Crystal	Space group	Case	Method	Result
Ag2Zn2AlGaSe6	P1, triclinic	-	HSE06	density 5.202 g/cm³; mean distance to the nearest neighbour 2.441 Å; lattice constant a 7.096 Å; lattice constant b 7.100 Å; lattice constant c 7.177 Å; mean distance from the Se site to its 4 nearest neighbours 2.517 Å
TiAu6Pb	C2/m	-	PBEsol	formation energy -0.16 eV/atom
BaPdS2	Cmcm, orthorhombic	-1% biaxial strain parallel to (001)	SevenNet-0 (machine-learned potential)	volume 25.7 Å³/atom
Co4Pt5Cu	P4/mmm, tetragonal	+1% biaxial strain parallel to (001)	MACE-MPA-0 (machine-learned potential)	energy relative to the unstrained cell 2.264 meV/atom; mean in-plane stress, positive in tension 2.611 GPa
Ca6HfS8	Fm-3m, cubic	ε_[111] = -1.5%, uniaxial	r2SCAN	electron effective mass 0.56 m_e
Sr4ZnCdSi4O2S12	P-4	+2% uniaxial strain along [100]	HSE06	lattice constant c 6.189 Å; density 3.135 g/cm³; mean distance to the nearest neighbour 2.182 Å; shortest distance from Si to its first shell of neighbours 1.672 Å; longest distance from Si to its first shell of neighbours 1.674 Å; mean transverse strain -0.540 %
Co3Ni5Sn4	P3m1	-	r2SCAN	density 9.514 g/cm³; mean distance to the nearest neighbour 2.506 Å; lattice constant a 4.275 Å; lattice constant c 10.42 Å; mean distance from the Sn site to its 11 nearest neighbours 2.669 Å
MgSnCl6	P312, trigonal	-	PET-MAD-S 1.6 (machine-learned potential)	elastic constant C44 23.35 GPa; Poisson's ratio (Hill average) 0.250; longitudinal speed of sound in a polycrystal 4.634 km/s; transverse speed of sound in a polycrystal 2.676 km/s; elastic Debye temperature 309.9 K
Zr2PdSi2	P4/mbm, tetragonal	-	BEEF-vdW	density of states within about 0.2 eV of the Fermi level 0.415 states/eV per atom
NbCrB2	Amm2, orthorhombic	-	PBEsol	density of states within about 0.2 eV of the Fermi level 0.527 states/eV per atom; mean Fermi velocity 3.751 10⁵ m/s
Al2SnS	I-42d, tetragonal	-	r2SCAN	elastic Debye temperature 334.9 K
FeSnNi6	P4/mmm, tetragonal	-	PBEsol	density of states within about 0.4 eV of the Fermi level 0.808 states/eV per atom; spin polarisation near the Fermi level -31.33 %; largest spin moment on one atom 2.840 μB